DFT results

| Crystal | Case | Method | Remark | Result |
|---|---|---|---|---|
| N_O near the interface of an a-SiO2 layer on a-InGaZnO4 (model #2) | 6.4 Å into the amorphous InGaZnO4 from interface 1 | DFT-HSE06 | one site in one model; the glass itself may hold the carrier; includes a wider rearrangement of the stack; an unsure charge correction; this method missed its lab check | transition level above valence band of amorphous InGaZnO4 (+4/-1) 1.69 eV |
| O_i near the a-Al2O3/a-InGaZnO4 interface | 2.3 Å into the amorphous InGaZnO4 from interface 1, bonded to 2 O at charge +2, bonded to 2 Ga + 1 Zn at charge -2 | HISS | one site in one model; a metastable level in HSE06; the defect moves or rebonds away from this site; not converged with the cell's size; the same calculation in HSE06 missed its lab check | transition level above valence band of amorphous InGaZnO4 (0/-1) 2.49 eV |